{"formula": "alpha-cristobalite SiO2 (101) surface carrying 4.9 × 10¹⁴ single silanols/cm²", "case": "band of the O-H stretch of hydrogen-bonded OH bonded to Hf and Si (one mode per cell) at the reacting site before the step O-HfI3* + H → O-HfI2* + HI (earlier: HfI4 binds at O-H and loses I as HI), 1.6 nm² surface cell", "xc": "DFT (PBEsol)", "remark": "not checked against measurements", "IR intensity per cell from the dynamic dipole normal to the surface [km/mol]": 2.6}